LaCu4P3 (P4/nmm, tetragonal), cell and coordinates from the r²SCAN meta-GGA / HSE06 + Boltzmann transport with a constant mean free path (remark: the same calculation in r2SCAN missed its lab check; a component's sign depends on the scattering that is assumed) / ordinary weak-field Hall coefficient at 295 K (negative if electron-like) (field along a): 17.4 ×10⁻¹⁰ m³/C / ordinary weak-field Hall coefficient at 295 K (negative if electron-like) (field along c): 6.89 ×10⁻¹⁰ m³/C / ordinary weak-field Hall coefficient at 295 K (negative if electron-like) (averaged over directions): 13.9 ×10⁻¹⁰ m³/C
BaPd2P2 (P4/mmm, tetragonal), cell and coordinates from the r²SCAN meta-GGA / r²SCAN+SOC + Boltzmann transport with a constant mean free path (remark: the same calculation in r2SCAN missed its lab check; so anisotropic that a polycrystal's value can lie far from the mean) / ordinary weak-field Hall coefficient at 295 K (negative if electron-like) (field along a): 3.37 ×10⁻¹⁰ m³/C / ordinary weak-field Hall coefficient at 295 K (negative if electron-like) (field along c): -1.33 ×10⁻¹⁰ m³/C / ordinary weak-field Hall coefficient at 295 K (negative if electron-like) (averaged over directions): 1.80 ×10⁻¹⁰ m³/C
YAu (Cmcm), r2SCAN structure, axes a < c < b / HSE06 + Boltzmann transport with a constant relaxation time (remark: the same calculation in r2SCAN missed its lab check on Hall coefficients for a constant mean free path; the mean Hall coefficient's sign depends on the scattering that is assumed) / ordinary weak-field Hall coefficient at 295 K (negative if electron-like) (field along a): -5.50 ×10⁻¹⁰ m³/C / ordinary weak-field Hall coefficient at 295 K (negative if electron-like) (field along b): 0.467 ×10⁻¹⁰ m³/C / ordinary weak-field Hall coefficient at 295 K (negative if electron-like) (field along c): 5.67 ×10⁻¹⁰ m³/C / ordinary weak-field Hall coefficient at 295 K (negative if electron-like) (averaged over directions): 0.212 ×10⁻¹⁰ m³/C
skutterudite-type NiSb3, cell and coordinates from the r²SCAN meta-GGA / PBEsol + Boltzmann transport with a constant mean free path (remark: the same calculation in r2SCAN missed its lab check) / ordinary weak-field Hall coefficient at 295 K (negative if electron-like): -7.16 ×10⁻¹⁰ m³/C
Hf3Ni7 (P-1, triclinic), r2SCAN-relaxed structure, a < b < c / HSE06 + Boltzmann transport with a constant relaxation time (remark: the same calculation in r2SCAN missed its lab check on Hall coefficients for a constant mean free path) / ordinary weak-field Hall coefficient at 295 K (negative if electron-like) (averaged over directions): 4.63 ×10⁻¹⁰ m³/C
LiAg2Al (Fm-3m, cubic), cell and coordinates from the r²SCAN meta-GGA / r²SCAN + Boltzmann transport with a constant relaxation time (remark: this method missed its lab check on Hall coefficients for a constant mean free path) / ordinary weak-field Hall coefficient at 295 K (negative if electron-like): 0.456 ×10⁻¹⁰ m³/C
La3Ru8B6 (Fmmm, orthorhombic), r2SCAN-relaxed structure, a < b < c / HSE06 + Boltzmann transport with a constant relaxation time (remark: the same calculation in r2SCAN missed its lab check on Hall coefficients for a constant mean free path; a component's sign depends on the scattering that is assumed) / ordinary weak-field Hall coefficient at 295 K (negative if electron-like) (field along a): 0.302 ×10⁻¹⁰ m³/C / ordinary weak-field Hall coefficient at 295 K (negative if electron-like) (field along b): 2.29 ×10⁻¹⁰ m³/C / ordinary weak-field Hall coefficient at 295 K (negative if electron-like) (field along c): -3.05 ×10⁻¹⁰ m³/C / ordinary weak-field Hall coefficient at 295 K (negative if electron-like) (averaged over directions): -0.151 ×10⁻¹⁰ m³/C
Cs (Fm-3m), r2SCAN structure / PBEsol + Boltzmann transport with a constant relaxation time (remark: the same calculation in r2SCAN missed its lab check on Hall coefficients for a constant mean free path) / ordinary weak-field Hall coefficient at 295 K (negative if electron-like): -6.81 ×10⁻¹⁰ m³/C
ZrPt (Cmcm), r2SCAN structure, axes a < c < b / r²SCAN + Boltzmann transport with a constant relaxation time (remark: this method missed its lab check on Hall coefficients for a constant mean free path; the lattice has imaginary phonons at 295 K in one or more functionals) / ordinary weak-field Hall coefficient at 295 K (negative if electron-like) (field along a): -3.23 ×10⁻¹⁰ m³/C / ordinary weak-field Hall coefficient at 295 K (negative if electron-like) (field along b): -3.20 ×10⁻¹⁰ m³/C / ordinary weak-field Hall coefficient at 295 K (negative if electron-like) (field along c): -2.29 ×10⁻¹⁰ m³/C / ordinary weak-field Hall coefficient at 295 K (negative if electron-like) (averaged over directions): -2.90 ×10⁻¹⁰ m³/C
Mg4Rh7As6 (Im-3m, cubic), cell and coordinates from the r²SCAN meta-GGA / PBEsol + Boltzmann transport with a constant relaxation time (remark: the same calculation in r2SCAN missed its lab check on Hall coefficients for a constant mean free path) / ordinary weak-field Hall coefficient at 295 K (negative if electron-like): 1.93 ×10⁻¹⁰ m³/C
beta-Mn-type Mo3Al2C, cell and coordinates from the r²SCAN meta-GGA / LAK + Boltzmann transport with a constant mean free path (remark: the same calculation in r2SCAN missed its lab check) / ordinary weak-field Hall coefficient at 295 K (negative if electron-like): 9.78 ×10⁻¹⁰ m³/C
YIrSi (Pnma, orthorhombic), structure optimized with r2SCAN, axes chosen so that c > a > b / HSE06 + Boltzmann transport with a constant relaxation time (remark: the same calculation in r2SCAN missed its lab check on Hall coefficients for a constant mean free path; the mean Hall coefficient's sign depends on the scattering that is assumed) / ordinary weak-field Hall coefficient at 295 K (negative if electron-like) (field along a): 4.49 ×10⁻¹⁰ m³/C / ordinary weak-field Hall coefficient at 295 K (negative if electron-like) (field along b): 4.72 ×10⁻¹⁰ m³/C / ordinary weak-field Hall coefficient at 295 K (negative if electron-like) (field along c): -5.08 ×10⁻¹⁰ m³/C / ordinary weak-field Hall coefficient at 295 K (negative if electron-like) (averaged over directions): 1.38 ×10⁻¹⁰ m³/C
Hf5CuSb3 (P63/mcm), r2SCAN structure / PBEsol + Boltzmann transport with a constant relaxation time (remark: the same calculation in r2SCAN missed its lab check on Hall coefficients for a constant mean free path; so anisotropic that a polycrystal's value can lie far from the mean) / ordinary weak-field Hall coefficient at 295 K (negative if electron-like) (field along a): 4.79 ×10⁻¹⁰ m³/C / ordinary weak-field Hall coefficient at 295 K (negative if electron-like) (field along c): -23.2 ×10⁻¹⁰ m³/C / ordinary weak-field Hall coefficient at 295 K (negative if electron-like) (averaged over directions): -4.53 ×10⁻¹⁰ m³/C
LiIrIn2 (Fm-3m), r2SCAN structure / r²SCAN + Boltzmann transport with a constant mean free path (remark: this method missed its lab check) / ordinary weak-field Hall coefficient at 295 K (negative if electron-like): 0.713 ×10⁻¹⁰ m³/C
Ca3TlN (Pm-3m, cubic), cell and coordinates from the r²SCAN meta-GGA / LAK + Boltzmann transport with a constant mean free path (remark: the same calculation in r2SCAN missed its lab check; the mean Hall coefficient's sign depends on the scattering that is assumed) / ordinary weak-field Hall coefficient at 295 K (negative if electron-like): -0.297 ×10⁻¹⁰ m³/C
HfRhGe (P-62m), r2SCAN structure / r²SCAN + Boltzmann transport with a constant relaxation time (remark: this method missed its lab check on Hall coefficients for a constant mean free path) / ordinary weak-field Hall coefficient at 295 K (negative if electron-like) (field along a): 1.78 ×10⁻¹⁰ m³/C / ordinary weak-field Hall coefficient at 295 K (negative if electron-like) (field along c): 6.30 ×10⁻¹⁰ m³/C / ordinary weak-field Hall coefficient at 295 K (negative if electron-like) (averaged over directions): 3.29 ×10⁻¹⁰ m³/C
CaSn (Cmcm, orthorhombic), r2SCAN cell and atomic positions, with b > a > c / r²SCAN + Boltzmann transport with a constant mean free path (remark: this method missed its lab check; a component's sign depends on the scattering that is assumed) / ordinary weak-field Hall coefficient at 295 K (negative if electron-like) (field along a): -18.2 ×10⁻¹⁰ m³/C / ordinary weak-field Hall coefficient at 295 K (negative if electron-like) (field along b): 0.058 ×10⁻¹⁰ m³/C / ordinary weak-field Hall coefficient at 295 K (negative if electron-like) (field along c): -3.98 ×10⁻¹⁰ m³/C / ordinary weak-field Hall coefficient at 295 K (negative if electron-like) (averaged over directions): -7.36 ×10⁻¹⁰ m³/C
hexagonal Mg2Ni (P6222), r2SCAN structure / LAK + Boltzmann transport with a constant mean free path (remark: the same calculation in r2SCAN missed its lab check; the mean Hall coefficient's sign depends on the scattering that is assumed) / ordinary weak-field Hall coefficient at 295 K (negative if electron-like) (field along a): -0.600 ×10⁻¹⁰ m³/C / ordinary weak-field Hall coefficient at 295 K (negative if electron-like) (field along c): -3.39 ×10⁻¹⁰ m³/C / ordinary weak-field Hall coefficient at 295 K (negative if electron-like) (averaged over directions): -1.53 ×10⁻¹⁰ m³/C
ZrIn2 (I41/amd, tetragonal), cell and coordinates from the r²SCAN meta-GGA / r²SCAN+SOC + Boltzmann transport with a constant relaxation time (remark: the same calculation in r2SCAN missed its lab check on Hall coefficients for a constant mean free path; a component's sign depends on the scattering that is assumed) / ordinary weak-field Hall coefficient at 295 K (negative if electron-like) (field along a): 2.02 ×10⁻¹⁰ m³/C / ordinary weak-field Hall coefficient at 295 K (negative if electron-like) (field along c): -2.89 ×10⁻¹⁰ m³/C / ordinary weak-field Hall coefficient at 295 K (negative if electron-like) (averaged over directions): 0.386 ×10⁻¹⁰ m³/C
LiAg (I41/amd, tetragonal), cell and coordinates from the r²SCAN meta-GGA / r²SCAN+SOC + Boltzmann transport with a constant mean free path (remark: the same calculation in r2SCAN missed its lab check; the lattice has imaginary phonons at 295 K in one or more functionals; the mean Hall coefficient's sign depends on the scattering that is assumed) / ordinary weak-field Hall coefficient at 295 K (negative if electron-like) (field along a): -1.20 ×10⁻¹⁰ m³/C / ordinary weak-field Hall coefficient at 295 K (negative if electron-like) (field along c): -1.18 ×10⁻¹⁰ m³/C / ordinary weak-field Hall coefficient at 295 K (negative if electron-like) (averaged over directions): -1.20 ×10⁻¹⁰ m³/C
alpha-elemental gallium, r2SCAN cell and atomic positions, with b > c > a / r²SCAN+SOC + Boltzmann transport with a constant relaxation time (remark: the same calculation in r2SCAN missed its lab check on Hall coefficients for a constant mean free path; a component's sign depends on the scattering that is assumed; so anisotropic that a polycrystal's value can lie far from the mean) / ordinary weak-field Hall coefficient at 295 K (negative if electron-like) (field along a): -5.25 ×10⁻¹⁰ m³/C / ordinary weak-field Hall coefficient at 295 K (negative if electron-like) (field along b): -1.20 ×10⁻¹⁰ m³/C / ordinary weak-field Hall coefficient at 295 K (negative if electron-like) (field along c): -6.35 ×10⁻¹⁰ m³/C / ordinary weak-field Hall coefficient at 295 K (negative if electron-like) (averaged over directions): -4.27 ×10⁻¹⁰ m³/C
cubic copper diselenide, cell and coordinates from the r²SCAN meta-GGA / HSE06 + Boltzmann transport with a constant relaxation time (remark: the same calculation in r2SCAN missed its lab check on Hall coefficients for a constant mean free path) / ordinary weak-field Hall coefficient at 295 K (negative if electron-like): 3.40 ×10⁻¹⁰ m³/C
Rh2B (Pnma, orthorhombic), structure optimized with r2SCAN, axes chosen so that c > a > b / r²SCAN+SOC + Boltzmann transport with a constant relaxation time (remark: the same calculation in r2SCAN missed its lab check on Hall coefficients for a constant mean free path; a component's sign depends on the scattering that is assumed) / ordinary weak-field Hall coefficient at 295 K (negative if electron-like) (field along a): -1.08 ×10⁻¹⁰ m³/C / ordinary weak-field Hall coefficient at 295 K (negative if electron-like) (field along b): -2.72 ×10⁻¹⁰ m³/C / ordinary weak-field Hall coefficient at 295 K (negative if electron-like) (field along c): 1.84 ×10⁻¹⁰ m³/C / ordinary weak-field Hall coefficient at 295 K (negative if electron-like) (averaged over directions): -0.654 ×10⁻¹⁰ m³/C
breithauptite (nickel monoantimonide), cell and coordinates from the r²SCAN meta-GGA / HSE06 + Boltzmann transport with a constant relaxation time (remark: the same calculation in r2SCAN missed its lab check on Hall coefficients for a constant mean free path; the mean Hall coefficient's sign depends on the scattering that is assumed) / ordinary weak-field Hall coefficient at 295 K (negative if electron-like) (field along a): 0.938 ×10⁻¹⁰ m³/C / ordinary weak-field Hall coefficient at 295 K (negative if electron-like) (field along c): -0.429 ×10⁻¹⁰ m³/C / ordinary weak-field Hall coefficient at 295 K (negative if electron-like) (averaged over directions): 0.482 ×10⁻¹⁰ m³/C
B2 TiOs (Pm-3m), r2SCAN structure / r²SCAN+SOC + Boltzmann transport with a constant relaxation time (remark: the same calculation in r2SCAN missed its lab check on Hall coefficients for a constant mean free path) / ordinary weak-field Hall coefficient at 295 K (negative if electron-like): 4.06 ×10⁻¹⁰ m³/C
Pd8In2Se (P4/mmm, tetragonal), cell and coordinates from the r²SCAN meta-GGA / PBEsol + Boltzmann transport with a constant relaxation time (remark: the same calculation in r2SCAN missed its lab check on Hall coefficients for a constant mean free path) / ordinary weak-field Hall coefficient at 295 K (negative if electron-like) (field along a): 2.99 ×10⁻¹⁰ m³/C / ordinary weak-field Hall coefficient at 295 K (negative if electron-like) (field along c): 4.97 ×10⁻¹⁰ m³/C / ordinary weak-field Hall coefficient at 295 K (negative if electron-like) (averaged over directions): 3.65 ×10⁻¹⁰ m³/C
YNiAl3 (Pnma), r2SCAN structure, axes b < a < c / LAK + Boltzmann transport with a constant mean free path (remark: the same calculation in r2SCAN missed its lab check; a component's sign depends on the scattering that is assumed; so anisotropic that a polycrystal's value can lie far from the mean) / ordinary weak-field Hall coefficient at 295 K (negative if electron-like) (field along a): 2.37 ×10⁻¹⁰ m³/C / ordinary weak-field Hall coefficient at 295 K (negative if electron-like) (field along b): 7.43 ×10⁻¹⁰ m³/C / ordinary weak-field Hall coefficient at 295 K (negative if electron-like) (field along c): -0.488 ×10⁻¹⁰ m³/C / ordinary weak-field Hall coefficient at 295 K (negative if electron-like) (averaged over directions): 3.10 ×10⁻¹⁰ m³/C
YSn2 (Cmcm, orthorhombic), r2SCAN cell and atomic positions, with b > a > c / LAK + Boltzmann transport with a constant relaxation time (remark: the same calculation in r2SCAN missed its lab check on Hall coefficients for a constant mean free path; the mean Hall coefficient's sign depends on the scattering that is assumed) / ordinary weak-field Hall coefficient at 295 K (negative if electron-like) (field along a): -0.957 ×10⁻¹⁰ m³/C / ordinary weak-field Hall coefficient at 295 K (negative if electron-like) (field along b): -0.673 ×10⁻¹⁰ m³/C / ordinary weak-field Hall coefficient at 295 K (negative if electron-like) (field along c): -0.255 ×10⁻¹⁰ m³/C / ordinary weak-field Hall coefficient at 295 K (negative if electron-like) (averaged over directions): -0.628 ×10⁻¹⁰ m³/C
Na2Ca2Ta3O10 (I4/mmm, tetragonal), cell and coordinates from the r²SCAN meta-GGA / PBEsol + Boltzmann transport with a constant mean free path (remark: the same calculation in r2SCAN missed its lab check; the mean Hall coefficient's sign depends on the scattering that is assumed; may not be converged; so anisotropic that a polycrystal's value can lie far from the mean; numerically unsure, as it hardly conducts in one direction) / ordinary weak-field Hall coefficient at 295 K (negative if electron-like) (field along a): -36.7 ×10⁻¹⁰ m³/C / ordinary weak-field Hall coefficient at 295 K (negative if electron-like) (field along c): -14.0 ×10⁻¹⁰ m³/C / ordinary weak-field Hall coefficient at 295 K (negative if electron-like) (averaged over directions): -29.1 ×10⁻¹⁰ m³/C
La3HfSb5 (P63/mcm), r2SCAN structure / r²SCAN + Boltzmann transport with a constant relaxation time (remark: this method missed its lab check on Hall coefficients for a constant mean free path; without dispersion, so weakly bound layers or chains may lie too far apart; may not be converged; so anisotropic that a polycrystal's value can lie far from the mean) / ordinary weak-field Hall coefficient at 295 K (negative if electron-like) (field along a): 9.69 ×10⁻¹⁰ m³/C / ordinary weak-field Hall coefficient at 295 K (negative if electron-like) (field along c): 6.25 ×10⁻¹⁰ m³/C / ordinary weak-field Hall coefficient at 295 K (negative if electron-like) (averaged over directions): 8.54 ×10⁻¹⁰ m³/C
Nb5Te4 (I4/m, tetragonal), cell and coordinates from the r²SCAN meta-GGA / PBEsol + Boltzmann transport with a constant relaxation time (remark: the same calculation in r2SCAN missed its lab check on Hall coefficients for a constant mean free path; the mean Hall coefficient's sign depends on the scattering that is assumed) / ordinary weak-field Hall coefficient at 295 K (negative if electron-like) (field along a): -2.99 ×10⁻¹⁰ m³/C / ordinary weak-field Hall coefficient at 295 K (negative if electron-like) (field along c): -4.09 ×10⁻¹⁰ m³/C / ordinary weak-field Hall coefficient at 295 K (negative if electron-like) (averaged over directions): -3.36 ×10⁻¹⁰ m³/C
Y5Pt3 (P63/mcm, hexagonal), cell and coordinates from the r²SCAN meta-GGA / HSE06 + Boltzmann transport with a constant relaxation time (remark: the same calculation in r2SCAN missed its lab check on Hall coefficients for a constant mean free path; the mean Hall coefficient's sign depends on the scattering that is assumed; so anisotropic that a polycrystal's value can lie far from the mean) / ordinary weak-field Hall coefficient at 295 K (negative if electron-like) (field along a): 0.754 ×10⁻¹⁰ m³/C / ordinary weak-field Hall coefficient at 295 K (negative if electron-like) (field along c): 1.02 ×10⁻¹⁰ m³/C / ordinary weak-field Hall coefficient at 295 K (negative if electron-like) (averaged over directions): 0.844 ×10⁻¹⁰ m³/C